Simulation summary

Task: estimate the DFT-PBEsol result for a Se_Sn^{0} center in a sheet of TaSn2Se6 (vs. pure elements, 27 atoms/cell).
Answer: E_f 1.52 eV

Task: estimate the SevenNet-l3i5 (machine-learned potential) result for an Ag_Zr center in rock-salt ZrC in Fm-3m (on 1 of 16 sublattice sites).
Answer: substitution energy E_sub 6.47 eV